{"compound": "InCrVZr", "space_group": "F-43m", "method": "r²SCAN+rVV10", "maximum on-site magnetic moment [Bohr magnetons]": 3.51, "magnetisation μ_0M [T]": 0.00, "energy of the lowest non-ferromagnetic order relative to the ferromagnetic state [meV per magnetic atom]": -658}
{"compound": "MnBe2O3", "space_group": "Cmc21", "method": "DFT (r2SCAN)", "formation energy [eV atom⁻¹]": -2.57}
{"compound": "ordered Hg0.25Zn0.75", "space_group": "R-3m", "method": "DFT (r2SCAN)", "mean atomic volume [Å3/atom]": 17.1}
{"compound": "ThLaPS3", "space_group": "Pc", "method": "DFT (r2SCAN)", "net magnetic moment μ [μB/atom]": 0.00}